crystal	symmetry	functional	remark	excess enthalpy over a mechanical mixture of Pnma PdGe and Pnma PdSi [meV per atom]
ordered PdSi0.25Ge0.75	Pm, monoclinic	DFT-r2SCAN	doubtful: it includes the strain energy of another functional's geometry	4.036